DFT results

Fm-3m Al(110) on P-43m Cu3NbS4(110), fit 3
functional: r²SCAN+rVV10
remark: this method failed a lab check: work of separation
work of separation W$_{sep}$: 0.971 J/m2

SrTiO$_{3}$(110)/ZrOS(110) stack
functional: r²SCAN+rVV10
work of separation W$_{sep}$: 1.67 J/m2
shortest interatomic distance across the interface: 2.05 Å
interface dipole (ID): -1.74 eV

ScB$_{2}$(0001)/ScAlN$_{2}$(010) [wurtzite (10-10)] stack
functional: r²SCAN+rVV10
remark: this method failed a lab check: work of separation
work of separation W$_{sep}$: 3.07 J/m2

Pm-3m YPd3(110) on Fm-3m Co2MnGa(110)
functional: r²SCAN+rVV10
work of separation W$_{sep}$: 3.72 J/m2
shortest interatomic distance across the interface: 2.53 Å
contact potential difference (CPD): -0.328 eV

P4/mbm Mo3B2(100) on Pnma TiSi(001)
functional: r²SCAN+rVV10
work of separation W$_{sep}$: 4.11 J/m2
shortest interatomic distance across the interface: 2.09 Å
contact potential difference (CPD): -0.149 eV

BaTe$_{3}$(100)/Mg$_{4}$Ta$_{2}$O$_{9}$(0001) stack
functional: r²SCAN+rVV10
work of separation W$_{sep}$: 0.315 J/m2
shortest interatomic distance across the interface: 2.92 Å
interface dipole (ID): 0.204 eV

CuBr(110)/CuGaSe$_{2}$(110) stack
functional: r²SCAN+rVV10
work of separation W$_{sep}$: 0.648 J/m2
shortest interatomic distance across the interface: 2.31 Å
interface dipole (ID): 0.0246 eV

Ir$_{3}$Si$_{4}$(100)/Ta$_{2}$O$_{5}$(100) stack
functional: r²SCAN+rVV10
remark: this method failed a lab check: work of separation
work of separation W$_{sep}$: 1.52 J/m2